Simulation summary

Zn₂GaAl₅ (Cmcm, No. 63) was studied in r²SCAN, where its states at the Fermi level equals 0.33 per eV per atom. Within r²SCAN, Mn₂Rh₃Ga (Cmmm, No. 65) is found to have a states at the Fermi level of 0.37 per eV per atom. Sc6Zr3In (P21/m) was studied in r²SCAN, where its states at the Fermi level equals 0.78 per eV per atom. Ca₄PdIn (C2/c, No. 15) was studied in r²SCAN, where its states at the Fermi level equals 0.64 per eV per atom. Within r²SCAN, NiCuSn₂ (Pmma, No. 51) is found to have a states at the Fermi level of 0.43 per eV per atom. MnRuIrGe (F4̄3m, No. 216) was studied in r²SCAN, where its states at the Fermi level equals 0.34 per eV per atom. Ba₂Ga (I4/mmm, No. 139) was studied in r²SCAN+rVV10, where its states at the Fermi level equals 0.65 per eV per atom. HfZrCo₂ (Fm3̄m, No. 225) was studied in r²SCAN, where its states at the Fermi level equals 0.46 per eV per atom. Ti3Ni3GeSi2 (P-62m) was studied in r²SCAN, where its states at the Fermi level equals 0.59 per eV per atom. Mo₆Mn₆P₇ (P6̄, No. 174) was studied in r²SCAN, where its states at the Fermi level equals 0.39 per eV per atom. Within r²SCAN, PdAu₁₄As (Amm2, No. 38) is found to have a states at the Fermi level of 0.35 per eV per atom. ScVSn (P4/nmm, No. 129) was studied in r²SCAN, where its states at the Fermi level equals 0.84 per eV per atom. Within r²SCAN, Cu3Zn3Ga (Cmmm) is found to have a states at the Fermi level of 0.24 per eV per atom. Within r²SCAN, SrCu₂ (P6/mmm, No. 191) is found to have a states at the Fermi level of 0.37 per eV per atom. Within r²SCAN, Sc₃AlSi₂ (Immm, No. 71) is found to have a states at the Fermi level of 0.56 per eV per atom. Within r²SCAN, La₂Mo₂C₃ (C2/m, No. 12) is found to have a states at the Fermi level of 0.32 per eV per atom.